First-principles data

* Ti2HfSi6 (space group Cmcm), (023) slab: r2SCAN meta-GGA specific surface energy 1.53 J/m2
* KNaZn2P2 (space group P-3m1): HSE06 hybrid DFT calculated minimum direct energy gap 1.89 eV
* RhAsSe (space group Pca21): r²SCAN+rVV10 magnetization M 0.00 Bohr magnetons per atom
* Be2GeTe4 (space group I-42m), neutral Ge vacancy defect (VGe): r²SCAN+rVV10 vacancy-induced change in total magnetic moment 0.00 μB